When Al7P3AsSb3 (space group Imm2) is calculated with DFT-r2SCAN, the density of states within about 0.4 eV of the Fermi level is 0.310 states/eV per atom.
When intermetallic La₃YAu₄Pb₄ (space group #12) is calculated with DFT-HSE06, the density of states within about 0.4 eV of the Fermi level is 0.282 states/eV per atom.